{"formula": "monoclinic HfO2", "sg": "P21/c", "case": "In on Hf's site next to Ti on Hf's site, in its lowest form at each charge", "xc": "HSE06", "remark": "the pair may not be bound; its two charges lie on unlike sites or axes; not checked against measurements", "transition level above valence band (-2/-3) [eV]": 5.48, "pressure coefficient of the transition level's height above the valence band (-2/-3) [meV/GPa]": 34, "pressure coefficient of the transition level's depth below the conduction band (-2/-3) [meV/GPa]": -33}